With GW (G0W0 from PBE), we obtain for PbAl2HfO6 in P4/mmm a calculated band gap of 3.3 eV.
Calculations on cubic Sn3PbSe4 in Pm-3m, no. 221 with WC yield a calculated band gap of 0.0 eV.
In experiments on SiC (F-43m), the band gap is 2.3 eV (β, sphalerite, 298 K). Calculations on 3C-SiC with HSE06@PBE yield a calculated band gap of 2.3 eV.
With LDA, we obtain for Mg4As2Te in P-6m2 a calculated band gap of 0.7 eV.
Calculations on orthorhombic GePbCSn in Pmm2, no. 25 with optB86b-vdW yield a calculated band gap of 0.0 eV.
Calculations on a sheet of WS2 with HSE06 yield a calculated band gap of 0.0 eV.
Calculations on Hf3Ti2N5 in R-3m (+2% uniaxial strain along [0001], other dimensions held) with rev-vdW-DF2 yield a calculated band gap of 0.0 eV.
With r2SCAN, we obtain for a sheet of LaTe2I2 (on the lattice of HfTe2I2) a calculated band gap of 0.6 eV.
With PBEsol, we obtain for orthorhombic HfTa4C5 in Immm, no. 71 (+1% axial strain in the [001] direction) a calculated band gap of 0.0 eV.
Experiment gives Mg2GeO4 (spinel, Fd-3m) an optical gap of 5.1 eV (film, spectroscopic ellipsometry). With HSE06@PBE, we obtain for trigonal Mg2GeO4 in P-3m1, no. 164 ((0001) biaxial strain, ε = -0.5%) a calculated band gap of 5.1 eV.
With PBE0, we obtain for monoclinic TiSe2O6 in P2_1/c, no. 14 ((001) biaxial strain, ε = +0.8%) a calculated band gap of 4.7 eV.
With PBE, we obtain for AuCuSn8 in C222 (+0.8% uniaxial strain along [010]) a calculated band gap of 0.0 eV.